Computed values

- a-In–Ga–Zn–O with cation ratio In:Ga:Zn = 5:1:3, In atom (bonded to 5 O; 3.73 Å from the defect) at an O vacancy holding one H (charge -1; as H on metal; the missing O was bonded to 2 In and 2 Zn; nearest metals In at 1.7 Å, In at 2.0 Å, Zn at 2.3 Å, Zn at 2.9 Å and Ga at 3.6 Å): HSE06 on r2SCAN geometries (remark: such values missed their lab check, which had only other elements; a learned potential made the glass; it may ionize in a larger cell; metals trap two of the electrons, and in HSE06 such forms are almost never as stable as charge +1) QCC C_Q for In-115 161 MHz
- vacancy-compensated Er-doped Pca2₁ Hf0.5Zr0.5O2, Er on 6.25% of cation sites and vacancies on 1.56% of O sites, (001) film, -2% biaxial strain, one Hf15Zr15Er2O63 SQS: DFT (LDA) (remark: not checked against measurements; 4f levels left out) calculated band gap (counting any defect levels) 3.4 eV
- ZnTe, Zn-site In (InZn), defect charge of +1: DFT-PBEsol direction-independent on-site spring constant k of indium 7.4 eV/Å²
- SiH3SiH2SiH2* → SiH3SiH2* + SiH2* on the Si-terminated HfSi(210) surface (b < c < a): harmonic transition-state theory on RPBE//rev-vdW-DF2 (remark: an adsorbate has partly split; the saddle has no imaginary mode on a rigid slab) lg(k_fwd/s⁻¹) at 200 °C 10.1, lg(k_fwd/s⁻¹) at 300 °C 10.6, lg(k_fwd/s⁻¹) at 400 °C 11.0, log10 of the reverse reaction rate per site in s⁻¹ at unit coverages and 300 °C 8.1